1. superfluorous phase B (Mg10Si3O14F4): r2SCAN strongest infrared line wavenumber 386 1/cm, maximum IR mode intensity 1779 km/mol, infrared intensity sum 17981 km/mol, max. polar LO freq. 1005 1/cm
2. Sr3LaMnCrO8 [Amm2, orthorhombic]: r2SCAN+U and HSE06 strongest infrared line wavenumber 368 1/cm, maximum IR mode intensity 2909 km/mol, infrared intensity sum 14144 km/mol, max. polar LO freq. 790 1/cm
3. SnSe5 [C2/m, monoclinic]: r2SCAN+rVV10 and r2SCAN strongest infrared line wavenumber 20 1/cm, maximum IR mode intensity 1651 km/mol, infrared intensity sum 3441 km/mol, max. polar LO freq. 270 1/cm
4. Hf7TiO16 [P1, triclinic]: r2SCAN strongest infrared line wavenumber 260 1/cm, maximum IR mode intensity 2398 km/mol, infrared intensity sum 26737 km/mol, max. polar LO freq. 801 1/cm
5. KFeMo2O8 [C2/c]: r2SCAN+U and HSE06 strongest infrared line wavenumber 780 1/cm, maximum IR mode intensity 2179 km/mol, infrared intensity sum 11650 km/mol, max. polar LO freq. 981 1/cm
6. ZnInGaSe4 [I-4, tetragonal]: r2SCAN+rVV10 and r2SCAN strongest infrared line wavenumber 189 1/cm, maximum IR mode intensity 328 km/mol, infrared intensity sum 1272 km/mol, max. polar LO freq. 270 1/cm
7. DyCrTeO6 [P-31c, trigonal]: r2SCAN+U and HSE06 strongest infrared line wavenumber 473 1/cm, maximum IR mode intensity 2312 km/mol, infrared intensity sum 6621 km/mol, max. polar LO freq. 748 1/cm
8. Mo2Si4O7(PO4)4 [P-1, triclinic]: r2SCAN+U and HSE06 strongest infrared line wavenumber 1011 1/cm, maximum IR mode intensity 5388 km/mol, infrared intensity sum 32384 km/mol, max. polar LO freq. 1289 1/cm
9. Ag2HgGeSe2S2 [C2]: r2SCAN+rVV10 and r2SCAN strongest infrared line wavenumber 376 1/cm, maximum IR mode intensity 423 km/mol, infrared intensity sum 1805 km/mol, max. polar LO freq. 394 1/cm
10. Sr2MnMoN4 [Pmmn, orthorhombic]: r2SCAN and HSE06 strongest infrared line wavenumber 650 1/cm, maximum IR mode intensity 3241 km/mol, infrared intensity sum 9259 km/mol, max. polar LO freq. 894 1/cm
11. Sb2S3 [C2/m, monoclinic]: r2SCAN+rVV10 and r2SCAN strongest infrared line wavenumber 123 1/cm, maximum IR mode intensity 1295 km/mol, infrared intensity sum 2907 km/mol, max. polar LO freq. 352 1/cm
12. SrHfO3 [P4/mbm]: r2SCAN strongest infrared line wavenumber 541 1/cm, maximum IR mode intensity 1311 km/mol, infrared intensity sum 5618 km/mol, max. polar LO freq. 733 1/cm